formula  space group  system  method  remark  surface energy [J/m2]
N2 Nb1 Y1  Pnma, orthorhombic  (100) surface, 14.0 Å thick  vdW-DF3-opt2  doubtful: it includes the strain energy of another functional's geometry  2.89